Simulation summary

[DFT-HSE06] monoclinic zirconium oxide, Al-N pair (Al_{Zr}–N_{O}), charge -1, spin 1/2, on the O site with 3 Zr at a mean 2.09 Å, about C1 symmetry, nucleus: Zr with 6 O at 2.05 to 2.31 Å and 1 N at 2.22 Å, 2.22 Å from the atom with the most spin (remark: this charge is never the stable one; the isotropic part is numerically unsure by about 3 MHz; the isotropic part lacks core polarization): A(⁹¹Zr) principal value (smallest in magnitude) = 12.7 MHz, ⁹¹Zr principal hyperfine coupling constant of intermediate magnitude = 14.0 MHz, ⁹¹Zr principal hyperfine coupling constant of largest magnitude = 15.1 MHz